When the etch reaction CuCl2(s) + CH3SH(g) → CuCl(SCH3)(g) + HCl(g) of bulk CuCl2 (C2/m) is calculated with r2SCAN+rVV10, the ΔE$_{rxn}$ per atom removed (overall reaction) is 1.79 eV.

When the reaction Al* + 3 F* + 3 iPrOH(g) → Al vacancy + Al(OiPr)3(g) + 3 HF(g) at a top Al atom (originally bonded to 6 F) on α-AlF3(01-12) at its sixfold site (1.92 nm² cell) is calculated with rev-vdW-DF2//r2SCAN+rVV10 (remark: r2SCAN+rVV10 missed its lab check on which materials etch), the ΔE$_{rxn}$ per atom removed (overall reaction) is 6.24 eV.

We ran HSE06-D3(BJ)//r2SCAN+rVV10 on the etch reaction MnCl2(s) + N2H4(g) → MnCl2(N2H4)(g) of MnCl$_{2}$(s) (R-3m) (remark: only r2SCAN+rVV10 has a lab check's verdict) and found that its ΔE$_{rxn}$ per atom removed (overall reaction) is 1.28 eV.

We ran RPBE//r2SCAN+rVV10 on the etch reaction 1/2 Y2O3(s) + 3 HCl(g) + 2 N2H4(g) → YCl3(N2H4)2(g) + 1.5 H2O(g) of Y$_{2}$O$_{3}$(s) (Ia-3) (remark: only r2SCAN+rVV10 has a lab check's verdict) and found that its ΔE$_{rxn}$ per atom removed (overall reaction) is -1.77 eV.

When the reaction Zr* + 4 F* + 3 HBr(g) → Zr vacancy + ZrFBr3(g) + 3 HF(g) at a top Zr atom (originally bonded to 6 F; already out on the surface, 6.4 Å from its lattice site) on fluorine-terminated m-ZrO$_{2}$($\bar{1}$11) with a F surface density of 18.0 nm⁻² (after surface restructuring, in a cell of 1.33 nm²) is calculated with HSE06-D3(BJ)//r2SCAN+rVV10 (remark: r2SCAN+rVV10 missed its lab check on which materials etch; the surface has many rebuilt forms, and lower ones may exist; the surface is metastable, as it has a lower form), the ΔE$_{rxn}$ per atom removed (overall reaction) is 2.79 eV.

When the reaction Sn* + 4 F* + 2 H(Me2amd)(g) → Sn vacancy + SnF2(Me2amd)2(g) + 2 HF(g) (Me2amd = N,N'-dimethylacetamidinate) at a top Sn atom (originally bonded to 5 O and 1 F) on fluorinated rutile SnO$_{2}$(110) slab with 9.3 surface F per nm² (simulation cell with a 1.29 nm² cross-section parallel to the surface) is calculated with rev-vdW-DF2//r2SCAN+rVV10 (remark: r2SCAN+rVV10 missed its lab check on which materials etch; sensitive to the slab's thickness), the ΔE$_{rxn}$ per atom removed (overall reaction) is 3.99 eV.

We ran RPBE//r2SCAN+rVV10 on the etch reaction LaF3(s) + 2 Hacnac(g) → LaF(acnac)2(g) + 2 HF(g) (acnac = 4-iminopent-2-en-2-olate) of LaF$_{3}$(s) (P-3c1) (remark: only r2SCAN+rVV10 has a lab check's verdict) and found that its ΔE$_{rxn}$ per atom removed (overall reaction) is 2.95 eV.

When the reaction Sn* + 4 F* + 4 CH3SH(g) → Sn vacancy + Sn(SCH3)4(g) + 4 HF(g) at a top Sn atom (originally bonded to 6 F) on SnF$_{4}$ (001) (simulation cell with a 1.65 nm² cross-section parallel to the surface) is calculated with ωB97M-V//r2SCAN+rVV10 (remark: r2SCAN+rVV10 missed its lab check on which materials etch), the ΔE$_{rxn}$ per atom removed (overall reaction) is 3.65 eV.